{"compound": "ZnSiO3 (zinc metasilicate)", "space_group": "R32, No. 155", "method": "PBEsol", "compression modulus [GPa]": 231, "experiment": "ZnSiO3 (ilmenite): bulk modulus = 216 GPa (K' assumed 4, static compression XRD)"}
{"compound": "2H-WS2", "space_group": "P63/mmc", "method": "GFN1-xTB (tight binding)", "remark": "doubtful: it relaxed to a cell whose proportions differ from the given one's by over 8%", "compression modulus [GPa]": 63, "experiment": "bulk modulus = 61 GPa"}
{"compound": "CaPuO4 (calcium plutonium oxide)", "space_group": "R-3m, No. 166", "method": "PET-OMat-S (machine-learned potential)", "compression modulus [GPa]": 128}
{"compound": "intermetallic TiCu6Al6", "space_group": "Immm, No. 71", "method": "PET-OMat-S (machine-learned potential)", "compression modulus [GPa]": 117}
{"compound": "intermetallic Nb6NiCu", "space_group": "Pm-3, No. 200", "method": "SevenNet-l3i5 (machine-learned potential)", "compression modulus [GPa]": 176}
{"compound": "Ta5CoSi2 (tantalum cobalt silicide)", "space_group": "P-4m2, No. 115", "method": "PET-OMat-S (machine-learned potential)", "compression modulus [GPa]": 192}
{"compound": "Al7N5P2", "space_group": "I-4m2, No. 119", "method": "PET-MAD-S 1.6 (machine-learned potential)", "compression modulus [GPa]": 156}
{"compound": "Ta2FeIr2CoAl2", "space_group": "P-4m2, No. 115", "method": "MACE-MPA-0 (machine-learned potential)", "remark": "doubtful: it relaxed to a cell whose proportions differ from the given one's by over 8%", "compression modulus [GPa]": 220}
{"compound": "Ag4WO5 (silver tungsten oxide)", "space_group": "I4/m, No. 87", "method": "PET-OMAD-S (machine-learned potential)", "compression modulus [GPa]": 80}
{"compound": "Gd2InO2 (gadolinium indium oxide)", "space_group": "I4/mmm, No. 139", "method": "PET-OMat-S (machine-learned potential)", "compression modulus [GPa]": 43}
{"compound": "BaCoGa6", "space_group": "P4/mmm", "method": "SevenNet-0 (machine-learned potential)", "compression modulus [GPa]": 63}
{"compound": "Hg6STe5", "space_group": "P3m1, No. 156", "method": "PBEsol", "compression modulus [GPa]": 43}